compound & symmetry & system & method & remark & result \\
\hline
rhombohedral Y2Cu16Al(10-10) slab & R3m & slab: large & RPBE & - & RPBE adsorption energy of H -0.545 eV \\
TaMoN & P4/nmm & (001) surface, slab: large & RPBE & - & RPBE adsorption energy of H -0.28 eV; DFT-RPBE OH adsorption energy -0.87 eV; DFT-RPBE adsorption energy of atomic hydrogen minus that of OH 0.59 eV \\
triclinic Ba2Ru7O18(010) slab & P-1 & - & RPBE & - & RPBE adsorption energy of H -1.07 eV; DFT-RPBE CH3 adsorption energy 0.38 eV; DFT-RPBE adsorption energy of atomic hydrogen minus that of CH3 -1.45 eV \\
YHfZr2N4 & R3m & (01-18) surface & RPBE & - & RPBE adsorption energy of H -0.35 eV; DFT-RPBE OH adsorption energy -1.677 eV; DFT-RPBE adsorption energy of atomic hydrogen minus that of OH 1.32 eV \\
hexagonal Hf5NiSn3(10-10) slab & P6_3/mcm & - & RPBE & - & RPBE adsorption energy of H -0.99 eV; RPBE adsorption energy of S -2.584 eV; RPBE adsorption energy of H relative to that of S 1.59 eV \\
tetragonal LiPd6Zn2(301) slab & P4_2/mnm & - & RPBE & - & RPBE adsorption energy of H -0.44 eV; DFT-RPBE OOH adsorption energy 3.463 eV; DFT-RPBE adsorption energy of atomic hydrogen minus that of OOH -3.90 eV \\
monoclinic Sc3CoGa3(20-1) slab & C2/m & - & RPBE & - & RPBE adsorption energy of H -0.48 eV; DFT-RPBE OH adsorption energy -1.37 eV; DFT-RPBE adsorption energy of atomic hydrogen minus that of OH 0.89 eV \\
orthorhombic Mn11Ge8(001) slab & Pnma & - & RPBE & - & RPBE adsorption energy of H -0.48 eV; DFT-RPBE OH adsorption energy -0.79 eV; DFT-RPBE adsorption energy of atomic hydrogen minus that of OH 0.30 eV \\
rhombohedral Rh3Te8(10-11) slab & R-3 & - & RPBE & - & RPBE adsorption energy of H -0.17 eV; RPBE adsorption energy of O 1.63 eV; RPBE adsorption energy of H relative to that of O -1.80 eV \\
rhombohedral Mn4Co3(11-20) slab & R-3 & - & RPBE & - & RPBE adsorption energy of H -0.67 eV; DFT-RPBE OH adsorption energy -0.96 eV; DFT-RPBE adsorption energy of atomic hydrogen minus that of OH 0.29 eV \\
triclinic Zr7N8 & P-1 & - & RPBE & - & RPBE adsorption energy of H -0.09 eV; DFT-RPBE OH adsorption energy -1.176 eV; DFT-RPBE adsorption energy of atomic hydrogen minus that of OH 1.08 eV \\
monoclinic W2Ni3Pt4 & C2/m & - & RPBE & - & RPBE adsorption energy of H -0.55 eV \\
cubic CuNi2O4(100) slab & Fd-3m & - & RPBE & - & RPBE adsorption energy of H -1.03 eV \\
niobium indium carbide MAX phase(0001) slab & P6_3/mmc & - & RPBE & - & RPBE adsorption energy of H -1.02 eV; RPBE adsorption energy of N -2.07 eV; RPBE adsorption energy of H relative to that of N 1.05 eV \\
cubic Pd5Se8(111) slab & F-43m & - & RPBE & - & RPBE adsorption energy of H 0.041 eV; DFT-RPBE CO adsorption energy -0.94 eV; DFT-RPBE adsorption energy of atomic hydrogen minus that of CO 0.98 eV \\
monoclinic Ti5TaN6 & C2/m & - & RPBE & - & RPBE adsorption energy of H -0.29 eV; DFT-RPBE OH adsorption energy -1.184 eV; DFT-RPBE adsorption energy of atomic hydrogen minus that of OH 0.89 eV \\
tetragonal CaAg5In(110) slab & I-4m2 & - & RPBE & relaxed again to a volume 8% larger than its try's & RPBE adsorption energy of H -0.02 eV; DFT-RPBE OH adsorption energy -0.53 eV; DFT-RPBE adsorption energy of atomic hydrogen minus that of OH 0.51 eV \\
tetragonal Fe13Co3(110) slab & P4/mmm & - & RPBE & - & RPBE adsorption energy of H -0.55 eV; DFT-RPBE OH adsorption energy -0.59 eV; DFT-RPBE adsorption energy of atomic hydrogen minus that of OH 0.04 eV \\
hexagonal Zr5Sb4(11-22) slab & P6_3/mcm & slab: large & RPBE & - & RPBE adsorption energy of H -0.91 eV \\
MgZn3O4 & Pmc21 & (010) surface & RPBE & - & RPBE adsorption energy of H 0.23 eV \\
monoclinic Ni3PdSi4(012) slab & P2_1/m & - & RPBE & - & RPBE adsorption energy of H -0.467 eV; DFT-RPBE CO adsorption energy -0.56 eV; DFT-RPBE adsorption energy of atomic hydrogen minus that of CO 0.09 eV \\
ScTaC & P-3m1 & (0001) surface, slab: large & RPBE & - & RPBE adsorption energy of H -1.066 eV \\
GaAl3Sb4 & I-42m & (102) surface & RPBE & - & RPBE adsorption energy of H 0.59 eV \\
monoclinic HgAu2SnSe3S(010) slab & Cm & - & RPBE & relaxed again to an a axis 21% longer than its try's & RPBE adsorption energy of H 0.18 eV \\